Interstitial Co (Co_i) diffusion in zinc-blende ZnS (path: the lowest for long-range travel, charge +1) was studied in DFT-r2SCAN (remark: not checked against measurements), where its migration energy Em at ΔV/V0 = -1.5% (hydrostatic) equals 0.637 eV, its migration energy Em at ΔV/V0 = +1.5% (hydrostatic) equals 0.542 eV, its lowest migration barrier over all orientations under -2% biaxial strain in the (001) plane equals 0.634 eV, its lowest migration barrier over all orientations under +2% biaxial strain in the (001) plane equals 0.522 eV, its Em under [110] uniaxial stress at -1% strain (most favourable orientation) equals 0.594 eV and its Em under [110] uniaxial stress at +1% strain (most favourable orientation) equals 0.562 eV.

Interstitial Sn (Sn_i) diffusion in α-quartz GeO2 (space group P3121) (path: the lowest for long-range travel along one line, charge +2) was studied in DFT-r2SCAN (remark: not checked against measurements), where its migration energy Em at ΔV/V0 = -1.5% (hydrostatic) equals 0.188 eV, its migration energy Em at ΔV/V0 = +1.5% (hydrostatic) equals 0.195 eV, its hopping barrier for (001) biaxial strain of -2% equals 0.187 eV, its hopping barrier for (001) biaxial strain of +2% equals 0.196 eV, its Em under [100] uniaxial stress at -1% strain (most favourable orientation) equals 0.227 eV and its Em under [100] uniaxial stress at +1% strain (most favourable orientation) equals 0.161 eV.

Interstitial Au (Au_i) diffusion in magnesium oxide (MgO) (path: the lowest for long-range travel, charge -1) was studied in DFT-r2SCAN (remark: a rival form or path lies close; not checked against measurements), where its migration energy Em at ΔV/V0 = -1.5% (hydrostatic) equals 1.011 eV, its migration energy Em at ΔV/V0 = +1.5% (hydrostatic) equals 0.971 eV, its lowest migration barrier over all orientations under -2% biaxial strain in the (001) plane equals 0.879 eV, its lowest migration barrier over all orientations under +2% biaxial strain in the (001) plane equals 0.828 eV, its Em under [110] uniaxial stress at -1% strain (most favourable orientation) equals 1.011 eV and its Em under [110] uniaxial stress at +1% strain (most favourable orientation) equals 0.886 eV.